compound & space group & system & method & remark & surface energy per unit area [J/m²] \\
\hline
In$_{2}$Ga$_{3}$AsSb$_{4}$ & No. 44 & (100) facet, film 4.4 angstroms in thickness & PET-OMAD-S (machine-learned potential) & - & 0.42 \\
Ru2NiCuAl4 & I4mm & (100) surface, 10.0 Å film & r²SCAN+rVV10 & doubtful: it includes the strain energy of another functional's geometry & 2.35 \\
ZnO & Pnma & (001) surface, 13.0 Å film & DFT-PBEsol & - & 0.62 \\
Fe$_{3}$Pt$_{2}$Ni & No. 123 & (110) facet, film 3.7 angstroms in thickness & HISS & doubtful: it includes the strain energy of another functional's geometry & 1.85 \\
Sc4AsTe3 & I4/mmm & (100) surface, 5.7 Å film & r²SCAN+SOC & doubtful: it includes the strain energy of another functional's geometry & 0.36 \\
Ga2AlN2P & Imm2 & (100) surface, 5.1 Å film & GAM & doubtful: it includes the strain energy of another functional's geometry & 0.96 \\
ordered In$_{0.2}$Al$_{0.8}$Sb & No. 82 & (100) facet, film 9.8 angstroms in thickness & DFT (r2SCAN) & doubtful: it includes the strain energy of another functional's geometry & 0.96 \\
Ge$_{9}$C & No. 160 & (11$\bar{2}$0) facet, film 5.8 angstroms in thickness & DFT (LDA) & doubtful: it includes the strain energy of another functional's geometry & 0.87 \\
laurionite-type SrHOI & - & (010) facet, film 8.4 angstroms in thickness & HSE12+SOC & doubtful: it includes the strain energy of another functional's geometry & 0.38 \\
BaZnCl$_{4}$ & No. 60 & (001) facet, film 3.4 angstroms in thickness & hybrid DFT (HSE06) & - & 0.19 \\
LiZrPtGa & No. 216 & (110) facet, film 4.4 angstroms in thickness & DFT (r2SCAN) & - & 1.62 \\
GeSb$_{2}$Te$_{4}$ (GST124) & No. 166 & (10$\bar{1}$1) facet, film 11.0 angstroms in thickness & PET-OMat-S (machine-learned potential) & - & 0.19 \\